First-principles data

the gas-phase reaction Cr(CO)5(NH3) → Cr(CO)4(NH3) + CO by a collision-limit estimate on PBE0-D3(BJ) (remark: not checked against measurements) => log10 of an upper bound on the high-pressure rate constant in s⁻¹ at 200 °C 1.3, log10 of an upper bound on the high-pressure rate constant in s⁻¹ at 300 °C 4.4, log10 of an upper bound on the high-pressure rate constant in s⁻¹ at 400 °C 6.5
gas-phase reaction Ta(SiMe3)Cl4 → TaCl4 + SiMe3 by a collision-limit estimate on CCSD(T)//PBE0-D3(BJ) (remark: not checked against measurements) => log10 of an upper bound on the high-pressure rate constant in s⁻¹ at 200 °C -3.4, log10 of an upper bound on the high-pressure rate constant in s⁻¹ at 300 °C 0.5, log10 of an upper bound on the high-pressure rate constant in s⁻¹ at 400 °C 3.2